1. OH-terminated α-cristobalite SiO₂(101) with 4.9 OH nm⁻² as single silanols, reaction O-SiHCl2* + O → O-SiCl2* + OH (hydrogen abstraction by a radical; following O-H* + SiHCl3 → O-SiHCl2* + HCl; the grafted Si is bonded to one O of the surface), 1.63 nm² cell: RPBE//r2SCAN+rVV10 (remark: not checked against measurements) E(separated products) − E(separated reactants) at the best site found -0.74 eV
2. Al(CH₃CH(CH₂)CH₃)Br* ⟶ Al(CH₃CH(CH₂)CH₃)* + Br* over the Al termination of D023-type ZrAl₃(110): RPBE//rev-vdW-DF2 (remark: this method puts whole depositions too far uphill) Δ_rE for separately adsorbed species -0.09 eV
3. H abstraction from NH₃* forming NH₂* and H* on Rh(211) functionalized with 1.7 acac per nm², 1.78 nm² cell, acac: acetylacetonate: RPBE//rev-vdW-DF2 (remark: not checked against measurements) Δ_rE for separately adsorbed species -0.05 eV
4. reaction cyclo[C(CC)CHCHCHCH]* → CHCHCHCHCCC* on Mo(110) precovered with 10.7 O per nm², 1.12 nm² cell: rev-vdW-DF2 (remark: not checked against measurements; the layer rearranges into a higher form than its reference, and a lower one may exist; the layer has a lower arrangement that the search missed) Δ_rE for separately adsorbed species 0.55 eV
5. the reaction AlH(CH3)2* → AlH(CH3)* + CH3* on Al/Ni-terminated NiAl(110) precovered with 3.0 (EtCp) per nm², 1.64 nm² cell: optB88-vdW//rev-vdW-DF2 (remark: this method puts whole depositions too far uphill; an adsorbed state may be short-lived) Δ_rE for separately adsorbed species 0.56 eV
6. hydrogen loss from adsorbed NH₃ (NH₃* → NH₂* + H*) on the Ir(211) slab carrying 1.6 preadsorbed C5H4Me groups per nm², 1.82 nm² cell: optB88-vdW//rev-vdW-DF2 (remark: not checked against measurements) Δ_rE for separately adsorbed species -0.66 eV
7. reaction Mo(cyclo[CCHCHCHCH])* → Mo* + cyclo[CCHCHCHCH]* on Mo/N-terminated β-Mo2N(001): r2SCAN+rVV10//rev-vdW-DF2 (remark: this method puts whole depositions too far uphill) Δ_rE for separately adsorbed species 0.79 eV
8. reaction Hf(CH3O)(MeCp)2(CH3)(NH)* → Hf(CH3O)(MeCp)2(NH)* + CH3* on Hf/N-terminated HfN(100): r2SCAN+rVV10//rev-vdW-DF2 (remark: this method puts whole depositions too far uphill) Δ_rE for separately adsorbed species -1.10 eV
9. elementary step SiBrI₂* → SiBrI* + I* on the Si-terminated (210) surface of HfSi (cell with b < c < a): rev-vdW-DF2 (remark: not checked against measurements) Δ_rE for separately adsorbed species -0.36 eV
10. H₂* → 2 H* on Al-terminated RuAl(100) with 22.3 O atoms per nm² preadsorbed, 1.07 nm² cell: r2SCAN+rVV10//rev-vdW-DF2 (remark: not checked against measurements; the surface itself rearranges; may include a further rebuilding of the surface) Δ_rE for separately adsorbed species -0.23 eV
11. reaction Ti(N(CH3)2)Cl2* → Ti(N(CH3)2)Cl* + Cl* on Si-terminated C49-TiSi2(021) (axes a < c < b): r2SCAN+rVV10//rev-vdW-DF2 (remark: this method puts whole depositions too far uphill) Δ_rE for separately adsorbed species -0.66 eV
12. Si₀.₅Ge₀.₅(100)-(2×1) with one F per dimer atom, etch step (*GeF)(*Si)2SiF + F(g) → (*GeF)(*Si)SiF2 + *Si• (F• breaking the Si-Si back bond), at a site where one Si atom starts bonded to F at 1.59, Si at 2.35, Si at 2.36, Ge at 2.47 Å, 1.22 nm² cell: rev-vdW-DF2//r2SCAN+rVV10 (remark: not checked against measurements; its electronic state is in doubt; one random arrangement of the alloy) reaction energy relative to the separated reactants -3.79 eV, best-site reaction energy, ΔE_r, with the separated reactants as the zero of energy -3.90 eV
13. step SiH₃Cl* → SiH₃* + Cl* on Cp-precovered NiSi(111) (Ni/Si termination, 1.9 Cp nm⁻²), 1.54 nm² cell: rev-vdW-DF2 (remark: not checked against measurements; an adsorbed state may be short-lived) Δ_rE for separately adsorbed species -1.32 eV
14. otherwise H-covered Ge(110), reaction I* + H* → HI(g) (recombinative desorption) at two bonded surface atoms (Ge-I and Ge-H), 1.36 nm² cell: RPBE//r2SCAN+rVV10 (remark: not checked against measurements) reaction energy to the separated products 1.49 eV, reaction energy to the adsorbed products, before desorption 1.64 eV, desorption energy of the gaseous product -0.15 eV
15. InGaZnO₄ (amorphous), reaction In-O + HF → In-F + H-O of one molecule with one In-O bond, at one 2.15 Å bond picked as typical, with the attacked In bonded to 5 O, and the leaving O to 1 Ga, 1 Zn and 2 In at angles of 105°, 106° and 120° to the bond: r2SCAN on r2SCAN+rVV10 geometries (remark: the same calculation in r2SCAN+rVV10 missed its lab check on reaction energies; a learned potential made the glass; other bonds change too; the search is unsure in glasses with a metal; the molecule falls apart with no barrier; the attacked bond doesn't fully break) reaction energy ΔE referenced to the isolated molecule and the bare glass, negative if favorable 0.27 eV
16. amorphous Si₃N₄ functionalized with NH₂ (4.3/nm²) and NH (4.3/nm²), etch step (*N)2(*NH)SiF + HF(g) + HF(g) → (*N)(*NH)SiF2 + *NH + HF(g) (HF breaking the Si-N back bond (to *N), with a second HF as the proton's relay), at the Si that starts bonded to F at 1.61, N at 1.70, N at 1.78 and N at 1.82 Å, whose 1.78 Å bond breaks, 1.16 nm² cell: rev-vdW-DF2//r2SCAN+rVV10 (remark: not checked against measurements; its edge-sharing tetrahedra may be unusually reactive; one patch of a glass that a learned potential made; one site of one small amorphous model; the surface is metastable, as it has a lower form) relative energy of the separated products (separated reactants = 0) -1.10 eV, reaction energy from separated reactants to adsorbed products -1.62 eV
17. the reaction SiF2I* → SiF2* + I* on Si-terminated ZrSi2(021) (axes c < a < b): rev-vdW-DF2 (remark: not checked against measurements) Δ_rE for separately adsorbed species -0.88 eV
18. CH₃CNC(CH₂)CH₂* dissociating to CH₃CNC(CH)CH₂* + H* on Al/Cu-terminated θ-CuAl₂(101): optB88-vdW//rev-vdW-DF2 (remark: not checked against measurements) Δ_rE for separately adsorbed species 0.59 eV
19. surface reaction CH₃OH* → CH₃* + OH* on the (101̄5) facet of Ru precovered with 0.6 p-cymene nm⁻², 1.69 nm² cell, cymene: p-cymene: optB88-vdW//rev-vdW-DF2 (remark: not checked against measurements; the search may have missed a lower arrangement of the layer) Δ_rE for separately adsorbed species -1.30 eV
20. hydroxylated α-Al₂O₃(0001), with 15.3 bridging OH per nm², reaction O-H* + TaF5 → O-TaF4* + HF (first ligand exchange), 1.37 nm² cell: RPBE//r2SCAN+rVV10 (remark: not checked against measurements) ΔE from infinitely separated reactants to infinitely separated products -0.33 eV, reaction energy from isolated reactants to adsorbed products (before desorption) -0.67 eV, desorption energy of the gas-phase product 0.34 eV
21. the reaction Al(C2H5)2F* → Al(C2H5)2* + F* on Al-terminated Ni2Al3(10-11): optB88-vdW//rev-vdW-DF2 (remark: this method puts whole depositions too far uphill) Δ_rE for separately adsorbed species 0.17 eV
22. SiI* dissociation to I* + Si* over Si-terminated Mo₅Si₃(110): rev-vdW-DF2 (remark: not checked against measurements) Δ_rE for separately adsorbed species -0.40 eV
23. H loss from NH₂* to give NH* and H* on the Si-terminated (112) facet of tetragonal-phase WSi₂ already carrying 7.2 N adatoms per nm², 1.24 nm² cell: RPBE//rev-vdW-DF2 (remark: not checked against measurements; the surface itself rearranges) Δ_rE for separately adsorbed species 0.19 eV
24. Hf₂Si₂O₅N₂ (amorphous), reaction Si-N + HBr → Si-Br + H-N of one molecule with one Si-N bond, at one 1.78 Å bond picked for a low transition state, with the attacked Si bonded to 2 O and 2 N, and the leaving N to 1 Si and 3 Hf at angles of 98°, 112° and 136° to the bond: r2SCAN+rVV10 (remark: this method missed its lab check on reaction energies; a learned potential made the glass; other bonds change too; the search is unsure in glasses with a metal) reaction energy ΔE referenced to the isolated molecule and the bare glass, negative if favorable 0.16 eV
25. chlorinated m-HfO₂(1̄11) with 9.2 Cl/nm², ligand transfer Cl* + Zn(C2H5)2 → C2H5* + ZnCl(C2H5), which hands C2H5 to a top Hf atom (originally bonded to 4 O and 3 Cl), 1.31 nm² cell: r2SCAN+rVV10 (remark: not checked against measurements; includes the strain of a crowded layer) reaction energy from the separated reactants to the separated products, in the surface's lowest form found 0.36 eV
26. H₁₂Si₁₀₈ model of a-Si:H with 10% H, reaction Si-H + CH3OH → Si-OCH3 + H2 of one molecule with one Si-H bond, at one 1.49 Å bond picked for a low product, with the attacked Si bonded to 1 H and 3 Si, and the leaving H to 1 Si: PBE0-D3(BJ) on r2SCAN+rVV10 geometries (remark: the same calculation in r2SCAN+rVV10 missed its lab check on reaction energies; a learned potential made the glass; some cells of the glass have a lower form) final-state energy relative to the free reactant molecule and pristine glass (by-product in the gas phase, negative if exoergic) -0.70 eV
27. bromine transfer from ScBr₃* to the Sc/Si-terminated ScSi(010) surface (c < a < b axis convention) to give ScBr₂* and Br*: rev-vdW-DF2 (remark: this method puts whole depositions too far uphill) Δ_rE for separately adsorbed species 0.56 eV
28. clean InP(110), etch step *PH2 + *PH → *P + PH3(g) (PH3 forming from PH2 and a neighbouring PH; once the site has reacted with 3 HF), 1.47 nm² cell: HSE06-D3(BJ)//r2SCAN+rVV10 (remark: not checked against measurements; other bonds change too; the initial surface may have a lower form; the reference surface relaxed to a lower form) ΔE_r to the separated products at the best site found 1.51 eV
29. H-passivated InN(0001) (2×2) surface with N adatoms, reaction CH3(g) + H* → CH4(g) (abstraction by a radical) at a surface N adatom, 1.30 nm² cell: HSE06-D3(BJ)//r2SCAN+rVV10 (remark: not checked against measurements) reaction energy after desorption of the gaseous product, relative to the separated reactants 0.11 eV, reaction energy from separated reactants to adsorbed products, before desorption 0.00 eV, desorption energy of the gaseous product 0.12 eV
30. Cl-Si(100) surface (2×1, 1 Cl on each dimer atom), etch step (*Si)2(*SiCl)SiCl + ClF(g) → (*Si)2SiClF + *SiCl2 (ClF breaking the Si-Si dimer bond), 1.18 nm² cell: rev-vdW-DF2//r2SCAN+rVV10 (remark: not checked against measurements; the molecule's second half may instead land elsewhere or escape) product energy relative to the separated reactants -3.53 eV
31. the reaction CCHCHC(O)CCHCHC* → CCHCHCCCHCHC* + O* on Pt(111): rev-vdW-DF2 (remark: not checked against measurements) Δ_rE for separately adsorbed species 0.35 eV
32. the reaction H2O* + F* → HF* + OH* on Al/Cu-terminated η2-CuAl(001) (axes b < c < a): r2SCAN+rVV10//rev-vdW-DF2 (remark: not checked against measurements) Δ_rE for separately adsorbed species 0.93 eV